Calculated properties

| formula | theory | remark | length of the breaking Mo-O bond in the transition state [Å] | Bader charge on the adsorbate in the transition state (net) [e] | zero-point energy correction to the forward activation energy [eV] |
|---|---|---|---|---|---|
| the reaction MoO(OH)F2* → MoOF2* + OH* on Mo(110) | rev-vdW-DF2 | the saddle has no imaginary mode on a rigid slab | 2.66 | -1.88 | -0.05 |